Computed values

We ran DFT-PBEsol on the S_Al defect in AlRu in #221 (remark: not checked against measurements) and found that its ΔE_f relative to the most stable S site (Ru-rich limit set by E_f = 0 for a native defect) is 0.00 eV, its ΔE_f relative to the most stable S site (Al-rich limit set by E_f = 0 for a native defect) is 0.00 eV and its defect formation energy relative to the lowest-energy S site, with chemical potentials halfway between their extremes is 0.00 eV.

When the S_Si defect in CoSi in #198 is calculated with RPBE (remark: not checked against measurements), the ΔE_f relative to the most stable S site (Co-rich limit set by E_f = 0 for a native defect) is 0.00 eV, the ΔE_f relative to the most stable S site (Si-rich limit set by E_f = 0 for a native defect) is 0.00 eV and the defect formation energy relative to the lowest-energy S site, with chemical potentials halfway between their extremes is 0.00 eV.

We ran RPBE on the S_i defect in Ru in #194 (remark: not checked against measurements) and found that its ΔE_f relative to the most stable S site is 1.80 eV.

We ran DFT (r2SCAN) on the S_Ir defect in Ir in #225 (remark: not checked against measurements) and found that its ΔE_f relative to the most stable S site is 0.00 eV.

When the S_Al defect in AlNi in #221 is calculated with RPBE (remark: not checked against measurements), the ΔE_f relative to the most stable S site (Ni-rich limit set by E_f = 0 for a native defect) is 0.00 eV, the ΔE_f relative to the most stable S site (Al-rich limit set by E_f = 0 for a native defect) is 0.92 eV and the defect formation energy relative to the lowest-energy S site, with chemical potentials halfway between their extremes is 0.01 eV.

We ran DFT-PBEsol on interstitial S in Al3Sc in Pm-3m (remark: not checked against measurements; a host atom left its site as it relaxed; may not be converged with the cell's size) and found that its ΔE_f relative to the most stable S site (Al-rich limit set by E_f = 0 for a native defect) is 1.87 eV, its ΔE_f relative to the most stable S site (Sc-rich limit set by E_f = 0 for a native defect) is 2.19 eV and its defect formation energy relative to the lowest-energy S site, with chemical potentials halfway between their extremes is 1.77 eV.

When the S_i defect in NiSi in #62 is calculated with DFT (r2SCAN) (remark: not checked against measurements; a host atom left its site as it relaxed), the ΔE_f relative to the most stable S site (Ni-rich limit set by E_f = 0 for a native defect) is 3.54 eV, the ΔE_f relative to the most stable S site (Si-rich limit set by E_f = 0 for a native defect) is 1.91 eV and the defect formation energy relative to the lowest-energy S site, with chemical potentials halfway between their extremes is 2.48 eV.

We ran DFT (r2SCAN) on the S_i defect in Rh in #225 (remark: not checked against measurements) and found that its ΔE_f relative to the most stable S site is 0.80 eV.